monoclinic Lu2TiTa2Si4 (lutetium titanium tantalum silicide) in P2_1 by r2SCAN => formation energy -0.84 eV/atom
tetragonal intermetallic Ta3Zn in P4/nmm by r2SCAN => net spin moment 0.00 μB per atom
trigonal CsHf3B9 (cesium hafnium boride) in P-3m1 by r2SCAN => computed bandgap 0.00 eV
monoclinic Al1 Bi1 Mn2 O8 Pb1 (100) in Cm by r²SCAN+U+rVV10 => surface energy per unit area 0.35 J/m^2
tetragonal ordered Mg0.5Cd0.5S in P-4m2 by r2SCAN => modulus of rigidity 19 GPa, E-modulus 51 GPa
monoclinic Tl2ThBr6 (thallium thorium bromide) in C2/c by HSE06 => computed minimum vertical gap between the valence and conduction bands 4.07 eV, computed E_g^SOC 3.90 eV
orthorhombic Be1 N2 Si1 in Pmc2_1 by HSE06 => HSE06 Fermi surface complexity factor for electrons 1.1, HSE06 conduction-band effective mass in the light-mass direction 0.43 m0, largest principal electron effective mass (HSE06) 0.46 m0, smallest HSE06 direct gap between the first and second conduction bands near the band edge 0.04 eV, assured electron complexity factor (HSE06) 1.1, assured electron density-of-states effective mass (HSE06) 0.47 m0
orthorhombic B1 Ga1 Mg1 O4 in Imma by HSE06 => computed bandgap 5.19 eV